NbVMo6 (P4/mmm, tetragonal) was studied in BEEF-vdW, where its density of states within about 0.4 eV of the Fermi level equals 0.571 states/eV per atom.
Within SOGGA, a tungsten substitutional on zirconium in ZrPdAg (P4/nmm, tetragonal) (on 1 of 8 sublattice sites) is found to have a density of states within about 0.4 eV of the Fermi level of 0.499 states/eV per atom.
Within DFT (r2SCAN), a hafnium substitutional on titanium in TiMo2 (I4/mmm, tetragonal) (on 1 of 9 sublattice sites) is found to have a density of states within about 0.4 eV of the Fermi level of 0.847 states/eV per atom.
The neutral germanium vacancy (site 3 of 4) in Sn3Ge4Si5 (Cm, monoclinic) (24-site supercell) was studied in r2SCAN+SOC, where its density of states within about 0.4 eV of the Fermi level equals 0.183 states/eV per atom.
Within hybrid DFT (HSE06), Heusler CeCu2In is found to have a density of states within about 0.4 eV of the Fermi level of 0.299 states/eV per atom, a spin polarisation near the Fermi level of -3.36 % and a largest spin moment on one atom of 0.961 μB. Experimentally, it has an ordered moment of 0.1 μB (for Ce).
A neutral N vacancy (site 2 of 3) in Hf2Zr3C2N3 (Cm) (30-atom cell) was studied in r2SCAN-L, where its density of states within about 0.4 eV of the Fermi level equals 0.275 states/eV per atom.
A lead substitutional on scandium in CrB-type ScSi (Cmcm, orthorhombic) (on 1 of 14 sublattice sites) was studied in DFT (PBEsol), where its density of states within about 0.4 eV of the Fermi level equals 0.530 states/eV per atom.
Within DFT (r2SCAN), Ca2CuO3 (Immm, orthorhombic) is found to have a density of states within about 0.4 eV of the Fermi level of 0.127 states/eV per atom.
An indium substitutional on aluminum (5-fold site) in Ti2CoCu3Al2 (Pm, monoclinic) (12.5% In substitution) was studied in hybrid DFT (HSE06), where its density of states within about 0.4 eV of the Fermi level equals 0.417 states/eV per atom.
Within hybrid DFT (HSE06), a lithium substitutional on zinc (4-fold site) in Ba2Au4AgZn3 (C222, orthorhombic) (on 1 of 9 sublattice sites) is found to have a density of states within about 0.4 eV of the Fermi level of 0.337 states/eV per atom.
Within DFT (PBEsol), the neutral vanadium vacancy (next to 8 V) in NbV5Mo2 (I4/mmm, tetragonal) (32-site supercell) is found to have a density of states within about 0.4 eV of the Fermi level of 1.255 states/eV per atom.
Within DFT (PBEsol), Ca2MnAlO5 (Cm, monoclinic) is found to have a density of states within about 0.4 eV of the Fermi level of 0.090 states/eV per atom, a spin polarisation near the Fermi level of 75.67 % and a largest spin moment on one atom of 3.307 μB.
Within DFT (r2SCAN), a neutral La vacancy (site 2 of 3) in La4Sb3O4 (C2) (33-atom cell) is found to have a density of states within about 0.4 eV of the Fermi level of 0.265 states/eV per atom.
Within BEEF-vdW, Cu3Au5 (Amm2, orthorhombic) is found to have a density of states within about 0.4 eV of the Fermi level of 0.297 states/eV per atom.
Within DFT (PBEsol), a mercury substitutional on zinc in ScHf2Rh4Zn (R-3m, rhombohedral) (on 1 of 4 sublattice sites) is found to have a density of states within about 0.4 eV of the Fermi level of 0.556 states/eV per atom.
Within r2SCAN+SOC, a germanium substitutional on antimony in Ti2SbS (R3m, rhombohedral) (on 1 of 16 sublattice sites) is found to have a density of states within about 0.4 eV of the Fermi level of 0.650 states/eV per atom.
Within DFT (PBEsol), the neutral oxygen vacancy in Ba2ZrCrO6 (I4/mmm, tetragonal) (30-site supercell) is found to have a density of states within about 0.4 eV of the Fermi level of 0.295 states/eV per atom, a spin polarisation near the Fermi level of 99.50 %, a net spin moment of the cell of 8 μB and a largest spin moment on one atom of 2.157 μB.
V2CoGa (P4/mmm, tetragonal) was studied in DFT (LDA), where its density of states within about 0.4 eV of the Fermi level equals 1.133 states/eV per atom.
Within hybrid DFT (HSE06), TiWPt2Al4 (Pmm2, orthorhombic) is found to have a density of states within about 0.4 eV of the Fermi level of 0.370 states/eV per atom.
Within DFT (LDA), Sc3Zr3MnAs2 (P31m, trigonal) is found to have a density of states within about 0.4 eV of the Fermi level of 1.099 states/eV per atom.
Heusler MnCo2Si (Fm-3m) was studied in DFT (PBEsol), where its density of states within about 0.4 eV of the Fermi level equals 0.386 states/eV per atom, its spin polarisation near the Fermi level equals 58.91 % and its largest spin moment on one atom equals 2.935 μB. Experiment gives it an ordered moment of 3.57 μB (Heusler, for Mn).
Pd3Au3Ag (P63/m, hexagonal) was studied in hybrid DFT (HSE06) (remark: doubtful: the average over energy may be far from the value at the Fermi level itself, and can even change the other way), where its density of states within about 0.4 eV of the Fermi level equals 0.305 states/eV per atom.
Within DFT (r2SCAN), Pd7SnP2Te2 (I4/mmm) is found to have a density of states within about 0.4 eV of the Fermi level of 0.377 states/eV per atom.
Pb substituting for As in Nb3AsTe3 (P63/m) (1 in 6) was studied in DFT (PBEsol), where its density of states within about 0.4 eV of the Fermi level equals 0.444 states/eV per atom.
A bromine substitutional on sulfur (site 4 of 6) in ZrSnS3Se (Cm, monoclinic) (8.33% Br substitution) was studied in HSE06+D3(BJ), where its density of states within about 0.4 eV of the Fermi level equals 0.099 states/eV per atom.
Within hybrid DFT (HSE06), a hafnium substitutional on titanium (site 1 of 2) in TiAl3 (I4/mmm, tetragonal) (25% Hf substitution) is found to have a density of states within about 0.4 eV of the Fermi level of 0.265 states/eV per atom.
A phosphorus substitutional on arsenic (next to 6 Hf) in MnHfAs2 (P-3m1, trigonal) (25% P substitution) was studied in hybrid DFT (HSE06), where its density of states within about 0.4 eV of the Fermi level equals 0.225 states/eV per atom, its spin polarisation near the Fermi level equals 24.47 %, its net spin moment of the cell equals 8.435 μB and its largest spin moment on one atom equals 4.359 μB.
Within HISS, the neutral rhodium vacancy in Ru3RhAl4 (I4/mmm, tetragonal) (40-site supercell) is found to have a density of states within about 0.4 eV of the Fermi level of 0.329 states/eV per atom.
Within HSE03, UPdIn (P31m, trigonal) is found to have a density of states within about 0.4 eV of the Fermi level of 0.550 states/eV per atom, a spin polarisation near the Fermi level of 16.46 % and a largest spin moment on one atom of 2.068 μB. Measurements on UPdIn (ZrNiAl type, P-62m) find an ordered moment of 1.5 μB (single crystal, for U, square-up +-++- structure below 8.5 K, neutron diffraction).
Within DFT (LDA), a neutral Ca-on-Al antisite in CaZn2Al2 (I4/mmm) (25-atom cell) is found to have a density of states within about 0.4 eV of the Fermi level of 0.377 states/eV per atom.
A neutral Hf vacancy in HfOsAs (P31m) (27-atom cell) was studied in AM05, where its density of states within about 0.4 eV of the Fermi level equals 0.382 states/eV per atom.
Within OFR2, PtNiSi2 (P21/m, monoclinic) is found to have a density of states within about 0.4 eV of the Fermi level of 0.311 states/eV per atom.